Simulation summary

Hf0.5Zr0.5O2:(Y,H) in the polar Pca2₁ phase, 6.25% cation-site Y and 3.12% anion-site H, stress-free, one Hf15Zr15Y2O62H2 SQS, homogeneous ferroelectric reversal along the tetragonal-mediated path; HSE06 on r²SCAN+rVV10 geometries; computed band gap (at the transition state) 5.7 eV
B3-type GaN with cation-site occupancies of 12.5% Sr and 12.5% Zr, fully relaxed, single Ga36Sr6Zr6N48 SQS; PBEsol (remark: the same calculation in HSE06 missed its lab check); computed band gap (counting any defect levels) 0.9 eV
rock salt AlN with Li on 4.17% of the cation sites and Hf on 8.33% of the cation sites, stress-free, one quasi-random Al42Hf4Li2N48 cell; r²SCAN+rVV10 (remark: the same calculation in HSE06 missed its lab check); computed band gap (counting any defect levels) 2.5 eV
O-deficient orthorhombic Pca2_1 ZrO2 with uncompensated vacancies on 3.12% of the O sites, in its most stable orientation for a coherent match to the (111) plane of the polar polymorph under 0% biaxial strain, Zr32O62 supercell; HSE06 on r²SCAN+rVV10 geometries (remark: not checked against measurements); computed band gap (counting any defect levels) 2.2 eV